First-principles data

Q: What does rev-vdW-DF2 give for the reaction CHCHCHCO* + O* → CCHCHCO* + OH* on the Ru(0001) surface (remark: this method missed its lab check)?
A: The barrier height from the separately adsorbed reactants is 1.48 eV.

Q: What does optB88-vdW//rev-vdW-DF2 give for the surface step TaF₅* + SiH₃* → TaF₄* + SiH₃F* on the silicon-terminated (101̄2) face of TaSi₂ (remark: the same calculation in rev-vdW-DF2 missed its lab check; the saddle is only one stage's, and another may be higher; DFT didn't follow the whole path)?
A: The barrier height from the separately adsorbed reactants is 0.78 eV.

Task: estimate the optB88-vdW//rev-vdW-DF2 result for the reaction CCHCHCHO* + O* → CCHCHCO* + OH* on the W(110) surface (remark: the same calculation in rev-vdW-DF2 missed its lab check).
Answer: barrier height from the separately adsorbed reactants 1.69 eV

Q: What does RPBE//rev-vdW-DF2 give for the reaction Al(C2H5)2* + TiI4* → Al(C2H5)2I* + TiI3* on Al-terminated Al3Ti(110) (remark: the saddle is only one stage's, and another may be higher; DFT didn't follow the whole path)?
A: The barrier height from the separately adsorbed reactants is 0.44 eV.

Task: estimate the RPBE//rev-vdW-DF2 result for the Al(C₂H₅)₂ + NiCl₂ → Al(C₂H₅)₂Cl + NiCl reaction with all species adsorbed on Al/Ni-terminated NiAl(110) (remark: the saddle is only one stage's, and another may be higher; DFT didn't follow the whole path).
Answer: barrier height from the separately adsorbed reactants 0.53 eV

Task: estimate the r2SCAN+rVV10//rev-vdW-DF2 result for the elementary step Al(CH₃)₂Cl* + TiF₄* → Al(CH₃)₂ClF* + TiF₃* on the Al-terminated (110) surface of γ-TiAl (remark: the same calculation in rev-vdW-DF2 missed its lab check; a much lower path may exist; the slab's lower magnetic state isn't used).
Answer: barrier height from the separately adsorbed reactants 1.90 eV

Task: estimate the RPBE//rev-vdW-DF2 result for the reaction of adsorbed Al(N(CH₃)₂) with adsorbed H to form adsorbed Al and adsorbed HN(CH₃)₂ on the Al/Rh-terminated RhAl(110) surface (remark: the saddle is only one stage's, and another may be higher; DFT didn't follow the whole path).
Answer: barrier height from the separately adsorbed reactants 1.52 eV

Q: What does r2SCAN+rVV10//rev-vdW-DF2 give for the surface step SiI* + H* → HI* + Si* over Si-terminated WSi₂(112) (tetragonal phase) (remark: the same calculation in rev-vdW-DF2 missed its lab check; only an estimate, as no saddle converged)?
A: The barrier height from the separately adsorbed reactants is 1.63 eV.

Q: What does RPBE//rev-vdW-DF2 give for the reaction SiF* + H* → HF* + Si* on Ir(111)?
A: The barrier height from the separately adsorbed reactants is 2.31 eV.

Q: What does RPBE//rev-vdW-DF2 give for the reaction Mo(acac)* + O* → Mo* + CH3C(O)2CHC(CH3)O* on Mo(110) (acac: acetylacetonate) (remark: only an estimate, as no saddle converged)?
A: The barrier height from the separately adsorbed reactants is 1.46 eV.

Q: What does RPBE//rev-vdW-DF2 give for the reaction Co(acac)* + H* → Co* + Hacac* on Si-terminated CoSi2(111) (Hacac: acetylacetone (enol), acac: acetylacetonate)?
A: The barrier height from the separately adsorbed reactants is 0.85 eV.

Q: What does r2SCAN+rVV10//rev-vdW-DF2 give for the reaction Rh(CH2CHCHCH2)(Cp)* + H* → Rh(CH2CHCHCH2)* + CpH* on Rh(111) (remark: the same calculation in rev-vdW-DF2 missed its lab check; the saddle is only one stage's, and another may be higher; a lower path, on which other bonds change too, may exist; DFT didn't follow the whole path; the slab's lower magnetic state isn't used)?
A: The barrier height from the separately adsorbed reactants is 1.68 eV.

Task: estimate the RPBE//rev-vdW-DF2 result for the reaction CH2C(O)CH2O* + O* → CH2C(O)CHO* + OH* on Cu(111).
Answer: barrier height from the separately adsorbed reactants 1.08 eV

Task: estimate the r2SCAN+rVV10//rev-vdW-DF2 result for the reaction CH₃C(CH)O* + O* → CH₃C(C)O* + OH* on the Co(0001) surface (remark: the same calculation in rev-vdW-DF2 missed its lab check).
Answer: barrier height from the separately adsorbed reactants 1.31 eV

Q: What does optB88-vdW//rev-vdW-DF2 give for the reaction NH3* + F* → NH2* + HF* on Si-terminated C49-TiSi2(021) (axes a < c < b) (remark: the same calculation in rev-vdW-DF2 missed its lab check)?
A: The barrier height from the separately adsorbed reactants is 0.96 eV.

Q: What does optB88-vdW//rev-vdW-DF2 give for the reaction cyclo[C(CH2)CCHCHCH]* + O* → cyclo[C(CH)CCHCHCH]* + OH* on Pt(111) (remark: the same calculation in rev-vdW-DF2 missed its lab check)?
A: The barrier height from the separately adsorbed reactants is 1.66 eV.